[r²SCAN] barium chromate (Pnma), (100) face, t_film = 4.5 Å: E_surf = 0.44 J/m2
[optB88-vdW] MgSc2In (Cmcm), In-site Pb (Pb_In), substituted fraction x = 1/12: electronic DOS in a window of about ±0.4 eV centered on the Fermi energy = 0.833 states/eV per atom
[MACE-MPA-0 (machine-learned potential)] Co2Cu4Al (Cm): volume = 11.9 Å^3/atom
[r²SCAN] Mg4HfSnO8 (F-43m), neutral Li interstitial, 28-atom cell: maximum host-atom displacement = 0.313 Å
[PBEsol] Zr4NiCu (I422), (100) surface, 6.5 Å film: E_surf = 1.99 J/m2
[r²SCAN] LaPt3Al2 (P6/mmm): a-axis length = 5.631 Å, lattice parameter c = 3.963 Å
[HSE12] Mg2VI6 (C2/m), sheet, 1 layer: electron affinity = 2.33 eV
[PBEsol] Ti2MoCu (Fm-3m), neutral vacancy on the Ti sublattice (V_Ti), supercell size: 32 atoms, reference: pure elements: formation enthalpy = 3.12 eV
[HSE06] Zr3Ge (P1), neutral vacancy on the Zr sublattice (V_Zr) (4-fold site), supercell of 32 atoms, under zirconium-rich conditions (remark: doubtful: it includes the strain energy of another functional's geometry): formation enthalpy = 3.27 eV
[r²SCAN] LaCuPdSb2 (Cmme): a-axis length = 6.563 Å, lattice parameter b = 6.570 Å, lattice parameter c = 10.39 Å
[rMS-RPBEl] PtAgF4 (Fmmm), Ag-site Hg (Hg_Ag), substituted fraction x = 1/4 (remark: doubtful: it includes the strain energy of another functional's geometry): ΔE_sub = -0.36 eV
[OFR2] tetracobalt nitride (Pm-3m), Co-site Fe (Fe_Co) (12-fold site), substituted fraction x = 1/32 (remark: doubtful: it includes the strain energy of another functional's geometry): ΔE_sub = -0.50 eV
[r²SCAN] silicon diphosphide, P-site Ge (Ge_P) (site 2 of 4) in a sheet, substituted fraction x = 1/32: a-axis length = 3.460 Å, lattice parameter b = 10.12 Å, geometric thickness (center to center of the outermost atoms) = 5.567 Å, average distance from the dopant site to its 3 nearest neighbors = 2.372 Å, ΔA_atom/A_atom = -0.925 %
[r²SCAN] Ag9Cu (P4/m), (101) face, t_film = 10.1 Å (remark: doubtful: the cell, or its vacuum, may be too small for this result): WF = 4.04 eV
[r²SCAN] IrPt11Pd8Si10 (C2): electronic DOS in a window of about ±0.4 eV centered on the Fermi energy = 0.359 states/eV per atom
[HSE06+D3(BJ)] PdSeS (P3m1), two-dimensional (2D) nanosheet, 1L (remark: doubtful: this k-mesh is coarse for a metal): ionization potential (IP) = 5.87 eV